Computed values

Sc3RhIn3Sn2 [P31m] was studied in DFT-PBEsol, where its density of states within about 0.4 eV of the Fermi energy equals 0.468 states/eV per atom.
Within DFT-HSE06, hafnium on the niobium site in cation-ordered rock-salt Li3NbO4 (1 out of 4) (remark: doubtful: it includes the strain energy of another functional's geometry) is found to have an energy of substitution of 1.75 eV.